First-principles data

formula  space group  case  method  remark  result
PtCuAl4  I422  -  DFT (LDA)  -  volume 14.9 Å³ per atom
SiWO4  Cmmm  (100) surface, 12.7 Å film  DFT (LDA)  -  computed band gap 0.00 eV
ordered W0.75Mo0.25(010)  No. 65  6.7 Å film  DFT-PBE  -  work function 4.91 eV
HfZrN2I2  R3m  sheet, 1 layer  PBE+D3(BJ)  doubtful  electron affinity 4.17 eV
SiPb  No. 186  -  revTPSS  -  density of states within about 0.4 eV of the Fermi level 0.135 states/eV per atom
4H-silicon carbide(10-10)  -  8.0 Å film, hydrogen-capped  DFT-PBEsol  -  surface energy relative to the bulk and H2 molecules -0.017 J/m²
cadmium oxide  -  film, in (001) orientation,, about 12 Å thick, with Cu for the outermost Cd  revPBE  -  work function 5.64 eV
NbTi2Zr2N5  No. 71  -  PET-OMAD-S (machine-learned potential)  without LO-TO splitting  highest zone-center phonon frequency 600 cm⁻¹
ZrTi2S6  No. 164  V_S (q = 0) defect (site 1 of 3), 36-atom cell, from the pure elements  PET-OMat-S+D3(BJ) (machine-learned potential)  -  formation energy 3.37 eV
rock-salt magnesium selenide(001)  No. 225  16.3 Å film  rSCAN  -  electron affinity 3.11 eV
K3ClI2  P-3m1  S substituting for I, 1 in 8  r2SCAN+D3(BJ)  -  substitution energy 2.85 eV
Mg2AsI  No. 160  -  hybrid DFT (HSE06)  -  computed band gap 1.41 eV
NiPtGeSi  No. 31  -  PET-OMat-S (machine-learned potential)  -  formation energy -0.46 eV per atom
Cd3ZnMg2O6  No. 8  -  DFT (r2SCAN)  -  hole mass (harmonic mean over directions) 0.709 m_e; energy of mixing from MgZn2O3 and MgCd2O3 in the Cm structure -3.647 meV/atom
TaMoS2Se2  P-6m2  neutral Mo vacancy, 24-atom cell  r2SCAN+D3(BJ)  -  density of states within about 0.4 eV of the Fermi level 0.637 states/eV per atom
Ga9In2AlN12  No. 8  -  rev-vdW-DF2  -  hole mass (harmonic mean over directions) 0.438 m_e